{"compound": "the reaction Co(CH2CHCH2)(CO)3* → Co(CH2CHCH)(CO)3* + H* on Si-terminated CoSi2(111) precovered with 5.4 CH3 per nm²", "system": "1.49 nm² cell", "method": "harmonic transition-state theory on r2SCAN+rVV10//rev-vdW-DF2", "remark": "the same calculation in rev-vdW-DF2 missed its lab check on clean surfaces' barriers; the surface itself rearranges; any barrier to entering the layer is left out; may be too fast, as any rise to the separated fragments isn't counted", "log10 of the reaction probability per collision from the gas (300 °C, if the layer doesn't block it)": -1.8}